Calculated properties

Task: estimate the mBEEF result for ordered Hg$_{0.2}$Zn$_{0.8}$Se$_{0.2}$Te$_{0.8}$ (Cm) (remark: doubtful: it includes the strain energy of another functional's geometry).
Answer: E$_f$ -0.5 eV atom⁻¹

Q: What does WC give for PbTe2 (I4/mcm) (remark: doubtful: it includes the strain energy of another functional's geometry)?
A: The E$_f$ is -0.2 eV atom⁻¹.